Calculated properties

According to r²SCAN+rVV10, V(110) on BaO-ended BaTiO3(001) (cubic perovskite structure) (remark: the interface didn't stay intact; this method failed a lab check: a work of adhesion's change between two substrates) has a separation work of 1.15 J m-2, an effective work of adhesion min(W_sep, 2γ_metal) of 1.15 J m-2 and a contact angle of 127 degrees. At the r²SCAN level, Al0.25Ga0.75As on GaAs(001) with F incorporated interstitially at the interface (0.78×10¹⁴ per cm²) shows a ΔE_seg (GaAs bulk → interface) of -0.57 eV and a ΔE_seg (Al0.25Ga0.75As bulk → interface) of -0.04 eV. At the r²SCAN level, amorphous P2Sn2O9 on 4H-SiC (remark: a learned potential made the glass) shows an insulator density of 3.576 g cm⁻³ and an optical dielectric constant of the insulator of 2.573. At the r²SCAN with HSE06 band edges level, GaN(000-1) covered by ErGa2 (remark: this method failed its lab check; 4f levels left out) shows a Schottky barrier to the conduction band of 1.20 eV and a Schottky barrier to the valence band of 1.95 eV.